Simulation summary

compound & space group & theory & result & experimental value \\
\hline
Pd2B & I41/amd & DFT-PBEsol & density 9.87 g/cm³; states at Fermi level 0.39 per eV per atom & Pd2B (anti-CaCl2 type, Pnnm): density 9.93 g/cm³ (calculated from lattice constants, X-ray) \\
NiO$_2$ & Pnnm & DFT-r2SCAN & density 5.89 g/cm³; cohesive energy 4.24 eV/atom & - \\
Bi4Te2O9Br2 & P4mm & r2SCAN+rVV10 & density 8.20 g/cm³; energy above competing phases 26 meV/atom; cohesive energy 3.84 eV/atom & - \\
BeGaAlSe4 & I-4 & DFT-r2SCAN & density 4.46 g/cm³; energy above competing phases 3 meV/atom; cohesive energy 3.79 eV/atom & - \\
Li2CeCl6 & P-31m & r2SCAN+rVV10 & density 2.83 g/cm³; energy above competing phases 20 meV/atom; cohesive energy 3.92 eV/atom & - \\
NaBe$_2$(BO$_3$)F$_2$ & Ccc2 & r2SCAN+rVV10 & density 1.80 g/cm³; cohesive energy 5.74 eV/atom & - \\
LaCu$_5$PO & I4/mmm & r2SCAN+rVV10 & density 7.39 g/cm³; energy above competing phases 6 meV/atom; cohesive energy 4.91 eV/atom; states at Fermi level 0.21 per eV per atom & - \\
Ba$_2$Sb & I4/mmm & DFT-r2SCAN & density 5.03 g/cm³; energy above competing phases 26 meV/atom; cohesive energy 3.30 eV/atom; states at Fermi level 0.42 per eV per atom & density 5.23 g/cm³ (La2Sb type, X-ray diffraction) \\
Sr$_6$HgIn$_4$ & P4/mmm & DFT-r2SCAN & density 4.99 g/cm³; energy above competing phases 52 meV/atom; cohesive energy 2.37 eV/atom; states at Fermi level 0.59 per eV per atom & - \\
MgTaC$_2$ & R$\bar{3}$m & DFT-r2SCAN & density 8.23 g/cm³; cohesive energy 6.22 eV/atom; states at Fermi level 0.353 per eV per atom & - \\
SrAu$_2$Zn$_3$ & P6/mmm & DFT-PBEsol & density 9.88 g/cm³; states at Fermi level 0.43 per eV per atom & - \\
AgNbSeS & R$\bar{3}$m & r2SCAN+rVV10 & density 6.68 g/cm³; cohesive energy 4.71 eV/atom; states at Fermi level 0.118 per eV per atom & - \\